Simulation summary

Crystal	Symmetry	Case	Functional	Remark	Result
reaction Ni(iPr-amd)2* + H* → Ni(iPr-amd)* + HiPr-amd* on Ni/Si-terminated NiSi(010) (axes b < a < c)	-	HiPr-amd: N,N'-diisopropylacetamidine, iPr-amd: N,N'-diisopropylacetamidinate	r²SCAN+rVV10//rev-vdW-DF2	the same calculation in rev-vdW-DF2 missed its lab check; the surface itself rearranges; the barrier may be far too high, as the path may not begin at the reactant's lowest pose; only an estimate, as no saddle converged	activation barrier from reactants adsorbed at infinite separation 1.40 eV
α-cristobalite SiO2(101) surface with 4.9 single silanol groups per nm²	-	F atom (in F4P; bonded to P; F-P 1.60 Å; one of 2 alike) of reacted PF5 (split into F4HOP (with OH from the slab, with no bond to the surface) and F (on Si)), at a coverage of 0.61/nm²	HSE06 ΔSCF on r²SCAN+rVV10 geometries	not checked against measurements; other products may be lower	ΔBE F 1s vs. gaseous PF5 reference averaged over 5 F atoms bonded to P -2.24 eV
gaseous Fe(OAc)3⁺	-	triplet, cation of: tris(acetato)iron	r²SCAN-D4//ωB97X-D3(BJ)	-	electronic energy of the septet relative to the triplet 1.10 eV
MgO	Fm-3m	Li on Mg's site next to a vacancy of O, charge -1, atom: Li with 5 O at 2.08 to 2.17 Å, part of the defect	HSE06 ΔSCF on r²SCAN geometries	such values missed their lab check, which had only other elements	Li 1s core-level shift with respect to Li_Mg in the -1 charge state -0.34 eV